- zircon (ZrSiO4), silicon–oxygen divacancy (V_Si–V_O), charge -3, spin 1/2, about Cs symmetry, nucleus: O with 1 Si at 1.60 Å and 2 Zr at 2.12 to 2.26 Å, 5.82 Å from the atom with the most spin: DD-PBE0 on HSE06 geometries isotropic ¹⁷O hyperfine coupling a -8.86 MHz, axial ¹⁷O hyperfine coupling b (A∥ = a + 2b) -0.80 MHz, quadrupole coupling eQVzz/h of ¹⁷O -2.70 MHz, net spin on the atom (in its Voronoi cell) 0.006 electrons
- tetragonal RuO2 (ruthenia) (P42/mnm), rutile-type structure, in tension along [100], other stresses relaxed: DFT (r2SCAN) (remark: run without spin, though a magnetic state lies lower at the highest stress; past the first instability in r2SCAN) volume change (at 17.5% tensile strain) 1.5 %, volume change (at 20% tensile strain) 2.1 %, volume change (at 22.5% tensile strain) 2.7 %, volume change (at 25% tensile strain) 3.4 %, volume change (at 27.5% tensile strain) 4.4 %, volume change (at 30% tensile strain) 5.4 %